bare W(110) surface, reaction Hf(NEtMe)4 → C12H31HfN4* + H* (by C-H scission; Hf(NEtMe)4 = tetrakis(ethylmethylamido)hafnium) at a full inhibitor layer of bis(dimethylamino)dimethylsilane (bound by SiMe2(NMe2)2 → SiC4H12N* + C2H6N*; 1.3 per nm²), less one molecule per cell,, 1.48 nm² supercell / optB88-vdW//r²SCAN+rVV10 (remark: not checked against measurements) / transition-state energy (relative to the separated reactants): -1.42 eV / activation barrier (from the adsorbed state): 0.43 eV / shift of the transition-state energy by the inhibitor (inhibited less uninhibited surface, each at its best site): 1.30 eV / reaction energy (from the separated reactants to the adsorbed products): -2.42 eV
TiN(100) (clean surface), reaction [C4H10O3P]* + Mo(PhEt)2 → [C4H10O3P]Mo(PhEt)* + PhEt (Mo(PhEt)2 = bis(ethylbenzene)molybdenum) at a full inhibitor layer of butylphosphonic acid (bound by BuPO3H2 → PC4H10O3* + ½ H2; 5.6 per nm²), 1.78 nm² supercell / rev-vdW-DF2//r²SCAN+rVV10 (remark: not checked against measurements; from a constrained structure, not a true saddle) / transition-state energy (relative to the separated reactants): 8.44 eV / activation barrier (from the adsorbed state): 8.91 eV
hydrogenated amorphous silicon carbonitride (SiCN:H) with 39% H (modelled as Si36N22C28H54), reaction Si-H + H2S → Si-SH + H2 of one molecule with one Si-H bond, at one 1.5 Å bond picked for a low transition state, with the attacked Si bonded to 2 H, 1 N and 1 C, and the leaving H to 1 Si / r²SCAN on r²SCAN+rVV10 geometries (remark: barely checked against measurements; the glass is a bond-switching model; probably about 0.2 eV too low, to judge by coupled cluster on molecules) / transition-state energy (relative to the free gas and the empty glass): 1.64 eV / activation barrier (from the molecule's lowest state beside the bond): 1.81 eV
amorphous SiO2 with one OH group to six Si (modelled as Si36O75H6), reaction Si-OH + HCl → Si-Cl + H2O of one molecule with one Si-OH bond, at one 1.62 Å bond picked for a low transition state, with the attacked Si bonded to 4 O, and the leaving O to 1 H and 1 Si at an angle of 118° to the bond / rev-vdW-DF2 on r²SCAN+rVV10 geometries (remark: barely checked against measurements; the glass is a bond-switching model; probably about 0.2 eV too low, to judge by coupled cluster on molecules; a higher saddle may lie on the way) / transition-state energy (relative to the free gas and the empty glass): 0.66 eV / activation barrier (from the molecule's lowest state beside the bond): 1.18 eV
hydroxylated monoclinic ZrO2(-111), with 2.3 terminal OH, 2.3 bridging OH and 2.3 H2O per nm², reaction O-H* + GaMe3 → O-GaMe2* + CH4 (first ligand exchange), 1.33 nm² surface cell / rev-vdW-DF2//r²SCAN+rVV10 (remark: r2SCAN+rVV10 missed its lab check on barriers) / transition-state energy (relative to the separated reactants): -0.16 eV / reverse barrier (from the adsorbed products): 1.89 eV
non-crystalline Si3N4 with 4.3 surface NH2 and 4.3 surface NH per square nanometer, reaction N-[C4H8O]* + Ru(EtCp)2 → N-Ru(EtCp)* + [C4H8O]EtCp* (Ru(EtCp)2 = bis(ethylcyclopentadienyl)ruthenium) at a full inhibitor layer of butanal (bound by butanal → C4H8O*; 0.9 per nm²), 1.16 nm² supercell / rev-vdW-DF2//r²SCAN+rVV10 (remark: not checked against measurements; a structure isn't fully relaxed; from a constrained structure, not a true saddle; its edge-sharing tetrahedra may be unusually reactive; one patch of a glass that a learned potential made; the slab has a lower form) / transition-state energy (relative to the separated reactants): 4.70 eV / activation barrier (from the adsorbed state): 5.66 eV
bare Cu(111), reaction Hf(NMe2)4 → C8H23HfN4* + H* (by C-H scission; Hf(NMe2)4 = tetrakis(dimethylamido)hafnium) at a full inhibitor layer of methanesulfonic acid (bound by MeSO3H → CH3SO3* + ½ H2; 5.4 per nm²), 1.48 nm² cell / r²SCAN+rVV10 (remark: not checked against measurements; an inhibitor lifts off the surface, over an unknown barrier; an unconfirmed saddle; includes a rearrangement of the surface; the inhibitors move aside, over an unknown barrier; the reference layer relaxed to a lower form) / transition-state energy (relative to the separated reactants): 0.45 eV / activation barrier (from the adsorbed state): 1.09 eV
bare Ru(0001), reaction Hf(NMe2)4 → Hf(NMe2)3* + NMe2* (Hf(NMe2)4 = tetrakis(dimethylamido)hafnium) at a full inhibitor layer of acetic acid (bound by AcOH → C2H3O2* + ½ H2; 7.6 per nm²), 1.57 nm² cell / r²SCAN+rVV10 (remark: not checked against measurements; from a constrained structure, not a true saddle; the inhibitors move aside, over an unknown barrier) / transition-state energy (relative to the separated reactants): 4.40 eV / activation barrier (from the adsorbed state): 4.98 eV / shift of the transition-state energy by the inhibitor (inhibited less uninhibited surface, each at its best site): 7.59 eV
a-WO3 with 4.1 OH/nm² (W native oxide model), reaction [C2H3O2]* + HfCl4 → Cl* + [C2H3O2]HfCl3 at a full inhibitor layer of acetic acid (bound by AcOH + OH* → C2H3O2* + H2O; 3.4 per nm²), 1.46 nm² supercell / r²SCAN+rVV10 (remark: not checked against measurements; an unconfirmed saddle; one patch of a glass that a learned potential made) / transition-state energy (relative to the separated reactants): 0.54 eV / activation barrier (from the adsorbed state): 1.98 eV
OSG (SiCOH) with a Si-CH2-Si to Si-O-Si ratio of 1:3 (Si32C16O48H32 cell), reaction Si-O + H2O → Si-OH + H-O of one molecule with one Si-O bond, single typical site: bond length 1.63 Å, Si under attack with 2 O and 2 C neighbors, departing O with 2 Si neighbors and a bond angle of 145° / rev-vdW-DF2 on r²SCAN+rVV10 geometries (remark: barely checked against measurements; the glass is a bond-switching model; probably about 0.2 eV too low, to judge by coupled cluster on molecules) / transition-state energy (relative to the free gas and the empty glass): 1.36 eV / activation barrier (from the molecule's lowest state beside the bond): 1.87 eV
a-SiBCN containing 8 at.% H (Si28B24N54C8H10 cell), reaction B-C + H2 → B-H + H-C of one molecule with one B-C bond, at one 1.72 Å B–C bond selected for a low transition-state energy, attacked B coordinated by 1 N and 2 C, leaving C by 4 B at 87°, 109° and 119° to that bond / r²SCAN on r²SCAN+rVV10 geometries (remark: barely checked against measurements; the glass is a bond-switching model; other bonds change too; this glass's gap and easiest reactions may be those of defects; probably about 0.2 eV too low, to judge by coupled cluster on molecules) / transition-state energy (relative to the free gas and the empty glass): 0.55 eV / activation barrier (from the molecule's lowest state beside the bond): 0.60 eV
a-Al2O3 with an OH site density of 7.2 sites/nm², reaction O-H* + MoO2Cl2 → O-MoO2Cl* + HCl at a full inhibitor layer of acetylacetone (enol) (bound by Hacac + OH* → C5H7O2* + H2O; 3.6 per nm²), less one molecule per cell,, 1.11 nm² supercell / rev-vdW-DF2//r²SCAN+rVV10 (remark: not checked against measurements; one patch of a glass that a learned potential made; the slab has a lower form; the top may be a constrained point on the way into the layer) / transition-state energy (relative to the separated reactants): 0.01 eV
non-crystalline Al2SiO5, reaction Si-O + H2O → Si-OH + H-O of one molecule with one Si-O bond, at one 1.57 Å bond of the attacked SiO4 unit, selected for low transition-state energy, the leaving O bridging 1 Si and 1 Al at an angle of 147° / r²SCAN on r²SCAN+rVV10 geometries (remark: barely checked against measurements; a learned potential made the glass; other bonds change too; probably about 0.2 eV too low, to judge by coupled cluster on molecules; the search is unsure in glasses with a metal; the attacked bond doesn't fully break) / transition-state energy (relative to the free gas and the empty glass): -0.10 eV
bare Mo(110) surface, reaction MoO2Cl2 → MoOCl2* + O* at a full inhibitor layer of trichloro(propyl)silane (bound by Si(nPr)Cl3 → SiC3H7* + 3 Cl*; 2.0 per nm²), 1.54 nm² supercell / r²SCAN+rVV10 (remark: not checked against measurements; the inhibitors move aside, over an unknown barrier) / transition-state energy (relative to the separated reactants): -1.46 eV / shift of the transition-state energy by the inhibitor (inhibited less uninhibited surface, each at its best site): 3.70 eV / reaction energy (from the separated reactants to the adsorbed products): -1.65 eV
amorphous HfO2 with 6.7 OH per nm², reaction Ru(tmm)(CO)3 → Ru(tmm)(CO)2* + CO (Ru(tmm)(CO)3 = tricarbonyl(trimethylenemethane)ruthenium) at a full inhibitor layer of butylphosphonic acid (bound by BuPO3H2 + OH* → PC4H10O3* + H2O; 3.3 per nm²), 1.19 nm² cell / optB88-vdW//r²SCAN+rVV10 (remark: not checked against measurements; a higher saddle may lie on the way; an unconfirmed saddle; one patch of a glass that a learned potential made) / transition-state energy (relative to the separated reactants): 2.38 eV / activation barrier (from the adsorbed state): 3.14 eV / shift of the transition-state energy by the inhibitor (inhibited less uninhibited surface, each at its best site): 1.80 eV
a-Si2N2O with NH2, OH and NH surface densities of 1.7, 3.4 and 3.4 nm⁻², reaction O-H* + HfCl4 → O-HfCl3* + HCl, 1.18 nm² supercell / HSE06-D3(BJ)//r²SCAN+rVV10 (remark: r2SCAN+rVV10 missed its lab check on barriers; its edge-sharing tetrahedra may be unusually reactive; one patch of a glass that a learned potential made; the saddle may be that of another motion; the slab has a lower form) / transition-state energy (relative to the separated reactants): -1.07 eV
amorphous Ta2O5 with 4.7 OH per nm², reaction O-[C3H9Si]* + HfCl4 → O-HfCl3* + [C3H9Si]Cl at a full inhibitor layer of (dimethylamino)trimethylsilane (bound by SiMe3(NMe2) + H* → SiC3H9* + C2H7N; 3.9 per nm²), 1.27 nm² cell / rev-vdW-DF2//r²SCAN+rVV10 (remark: not checked against measurements; a higher saddle may lie on the way; one patch of a glass that a learned potential made; the slab has a lower form) / transition-state energy (relative to the separated reactants): 2.08 eV / activation barrier (from the adsorbed state): 2.48 eV
a-TiO2 with an OH site density of 4.1 sites/nm², reaction MoCl5 → MoCl4* + Cl* at a full inhibitor layer of 3-hexyne (bound by hexyne + H* → C6H11*; 2.7 per nm²), 1.46 nm² supercell / optB88-vdW//r²SCAN+rVV10 (remark: not checked against measurements; from a constrained structure, not a true saddle; one patch of a glass that a learned potential made) / transition-state energy (relative to the separated reactants): -0.16 eV / activation barrier (from the adsorbed state): 0.84 eV / shift of the transition-state energy by the inhibitor (inhibited less uninhibited surface, each at its best site): 1.13 eV
non-crystalline Hf2Si2O5N2, reaction Si-N + H2O → Si-OH + H-N of one molecule with one Si-N bond, lowest among the bonds of this kind examined / r²SCAN+rVV10 (remark: barely checked against measurements; a learned potential made the glass; probably about 0.2 eV too low, to judge by coupled cluster on molecules; the search is unsure in glasses with a metal) / transition-state energy (relative to the free gas and the empty glass): -0.28 eV
a-SiO2 with an OH site density of 4.1 sites/nm², reaction O-[C2H6ClSi]* + HfCl4 → O-HfCl3* + [C2H6ClSi]Cl at a full inhibitor layer of dichlorodimethylsilane (bound by SiMe2Cl2 + H* → SiC2H6Cl* + HCl; 2.8 per nm²), 1.45 nm² supercell / ωB97M-V//r²SCAN+rVV10 (remark: not checked against measurements; one patch of a glass that a learned potential made; the slab has a lower form) / transition-state energy (relative to the separated reactants): 1.24 eV / activation barrier (from the adsorbed state): 1.82 eV / reaction energy (from the separated reactants to the adsorbed products): -0.02 eV / reaction energy (from the separated reactants to the separated products): 0.45 eV
clean Si(001)-2×1, strained by +3.0% in its plane, reaction SiH2Cl2(g) → SiH2Cl* + Cl* (dissociative adsorption; the two halves go to facing atoms of two dimer rows) at whichever two nearby dimer atoms give the lowest path (bare Si and bare Si), 2.51 nm² cell / r²SCAN+rVV10 (remark: this method missed its lab check on barriers; a bare dimer is flat rather than buckled in some state; a barrierless path may exist; on this stretched face a flat dimer may be lower) / transition-state energy (relative to the separated reactants): -0.44 eV / reverse barrier (from an intermediate): 1.86 eV
amorphous organosilicate dielectric (SiCOH) averaging 0.33 methyl groups per silicon atom (simulated as Si30C10O55H30), reaction Si-O + H2 → Si-H + H-O of one molecule with one Si-O bond, for one representative 1.61 Å Si–O bond, attacked Si coordinated by 4 O, leaving O by 2 Si, Si–O–Si angle 142° / PBE0-D3(BJ) on r²SCAN+rVV10 geometries (remark: barely checked against measurements; the glass is a bond-switching model; probably about 0.2 eV too low, to judge by coupled cluster on molecules) / transition-state energy (relative to the free gas and the empty glass): 2.54 eV / activation barrier (from the molecule's lowest state beside the bond): 2.66 eV
bare Co(0001) surface, reaction HfCl4 → HfCl4* (between the inhibitors) at a full inhibitor layer of (dimethylamino)trimethylsilane (bound by SiMe3(NMe2) → SiC5H14N* + ½ H2; 2.0 per nm²), 1.47 nm² supercell / rev-vdW-DF2//r²SCAN+rVV10 (remark: not checked against measurements; the inhibitors move aside, over an unknown barrier; the top may be a constrained point on the way into the layer) / transition-state energy (relative to the separated reactants): -0.39 eV / activation barrier (from the adsorbed state): 0.15 eV
Cu2O(100) with 5.6 bridging OH per nm² (a model of copper's native oxide), reaction Zr(NMe2)4 → Zr(NMe2)3* + NMe2* (with further changes of bonds; Zr(NMe2)4 = tetrakis(dimethylamido)zirconium), 1.43 nm² cell / r²SCAN+rVV10 (remark: this method missed its lab check on barriers; crowded by its periodic images; the saddle may be that of another motion) / transition-state energy (relative to the separated reactants): -1.25 eV